CoRu₂S₆ in No. 61 | r2SCAN+rVV10 (remark: the magnetic order is undecided) | highest magnetic moment on any atom: 1.13 μB | J_s: 0.09 T | absolute value of the spin polarization at E_F: 98 % | energetic preference for ferromagnetism over the lowest-lying alternative ordering: 10 meV per magnetic atom